DFT results

[HSE06 hybrid DFT] Mg14NiSn (P-6m2), neutral C interstitial, 32-atom cell, from the pure elements (remark: doubtful: it includes the strain energy of another functional's geometry): defect formation energy = 1.01 eV
[r2SCAN meta-GGA] Ta3Al2C (P4132, No. 213), Ni(Al) defect, 1 out of 16: lattice parameter a = 7.048 Å, average nearest-neighbor distance at the 12-coordinate dopant site = 2.821 Å, ΔV/V (per-atom volumes) = -0.424 %
[HSE06 hybrid DFT] VNiGe (P21/m, No. 11), (001) surface, 13.4 Å thick film: work function = 4.50 eV
[HSE06 hybrid DFT] Hf2MnB2 (P4/mbm), (101) surface, 4.4 Å film (remark: doubtful: it includes the strain energy of another functional's geometry): surface energy = 3.30 J m⁻²
[AK13] zircon-type lutetium orthovanadate (I41/amd, No. 141), Pd(V) defect, 1 out of 6: M_tot per cell = 1 Bohr magnetons, largest on-site spin moment = 0.383 Bohr magnetons
[DFT (PBEsol)] Ru2Co2NiAl5 (Amm2): lowest zone-centre optic mode frequency (negative when imaginary) = 111.4 cm^-1
[DFT (PBEsol)] Sr2Rh3Pt (R-3m, No. 166), V(Sr)^{0} defect, 24-atom supercell, referenced to the pure elements: defect formation energy = 3.28 eV
[PET-OMat-S (machine-learned potential)] Hf2ZrSe2Te4 (P3m1, No. 156), P(Se) defect (next to 3 Zr), 1 out of 8 (remark: doubtful: it includes the strain energy of another functional's geometry): substitution energy E_sub = 1.33 eV
[r²SCAN-L] TiHf2PtSe8 (P2/m) (remark: doubtful: it includes the strain energy of another functional's geometry): formation energy = -1.11 eV atom⁻¹
[r2SCAN meta-GGA] MgVO3 (Cmcm, No. 63), Ni(Mg) defect, 1 out of 6: M_tot per cell = 8 Bohr magnetons, largest on-site spin moment = 1.643 Bohr magnetons
[rVV10] ordered ZrS1.25Se0.25Te0.5 (Pm, No. 6), two-dimensional structure, 2 layers thick: cleavage energy = 0.36 J m⁻²
[SevenNet-0 (machine-learned potential)] ThNiSi (I41md): V/N = 19.5 Å³/atom